Simulation summary

PBEsol+U predicts that Cu2FeSiS4 [Pmn21] (spins 90° spiral) (remark: doubtful) has an energy relative to the parallel start of -11.01 meV per Fe atom. GGA-PBEsol gives iron(II) oxide (FeO) [P63/mmc] (spins 120° spiral) (remark: doubtful) an energy relative to the parallel start of 95.48 meV per Fe atom. LDA predicts that Ru2FeAl [Fm-3m] (spins tetrahedral) (remark: doubtful) has an energy relative to the parallel start of 75.25 meV per Fe atom. SOGGA predicts that Na2FeH4 [Fmmm] (spins 120° spiral) (remark: doubtful: it includes the strain energy of another functional's geometry) has an energy relative to the parallel start of 70.68 meV per Fe atom. PBEsol+U predicts that lanthanum ferrite (LaFeO3) [R-3c] (spins 90° spiral) (remark: doubtful) has an energy relative to the parallel start of -152.1 meV per Fe atom. WC gives Mg2FeO4 [Cmmm] (spins 120° spiral) (remark: doubtful: the smearing may have much effect on the result) an energy relative to the parallel start of -0.790 meV per Fe atom. GGA-PBEsol predicts that dibarium ferrite (Ba2Fe2O5) [P4/mmm] (spins 90° spiral) (remark: doubtful) has an energy relative to the parallel start of 32.88 meV per Fe atom. AM05 gives NaFeH3 [P63/mmc] (spins up-up-down-down) (remark: doubtful) an energy relative to the parallel start of 139.6 meV per Fe atom. r²SCAN predicts that FeNbGe2 [Pmmn] (spins up-down-up-down) (remark: doubtful) has an energy relative to the parallel start of 538.3 meV per Fe atom. LDA gives FeGa2Al6 [P-62m] (spins up-up-down) (remark: doubtful: it includes the strain energy of another functional's geometry) an energy relative to the parallel start of -1.576 meV per Fe atom. LDA predicts that Na2FeBr4 [Cmmm] (spins up-up-down) (remark: doubtful) has an energy relative to the parallel start of 22.20 meV per Fe atom. r²SCAN gives Fe2RuNi2Cu [C2] (spins up-up-down) (remark: doubtful) an energy relative to the parallel start of 98.27 meV per Fe atom.